First-principles data

Q: What does revTPSS give for LiMgZrAu (F-43m)?
A: The theoretical smallest direct gap is 0.262 eV.

Task: estimate the r2SCAN result for Zr2Pt2GeSn (#160).
Answer: total (electronic + ionic) dielectric constant 19.8

Task: estimate the PET-OMAD-S (machine-learned potential) result for SnGe4C (#119) (+1.5% isotropic strain within the (001) plane).
Answer: mean atomic volume 20.6 Å³ per atom

Task: estimate the LDA result for wurtzite cadmium selenide (under +1.12% shear between [1-100] and [0001]).
Answer: energy difference ΔE with respect to the unstrained lattice 0.120 meV atom⁻¹ and tangential stress 0.129 GPa

Task: estimate the PET-OMat-S (machine-learned potential) result for Ga5AlPAs5 (#156).
Answer: frequency of the lowest Γ-point optical mode (negative values denote imaginary frequencies) 37.47 cm^-1, lattice thermal conductivity (κxx + κyy + κzz)/3 at 300 K 25.49 W/m·K, κL perpendicular to c at 300 K 28.47 W/m·K, lattice thermal conductivity in the c direction at 300 K 19.53 W/m·K and isotropic average of the lattice thermal conductivity tensor at 300 K in the absence of isotopic disorder 25.90 W/m·K

Q: What does PET-OMat-S (machine-learned potential) give for InAl3PSb3 (#160)?
A: The E_f is -0.19 eV per atom.

Q: What does MACE-MPA-0 (machine-learned potential) give for Gd2Co2Si3Ge3 (#5)?
A: The mean atomic volume is 16.9 Å³ per atom.

Task: estimate the PET-OMat-S+D3(BJ) (machine-learned potential) result for CaZnAsI (R-3m).
Answer: mean atomic volume 26.8 Å³ per atom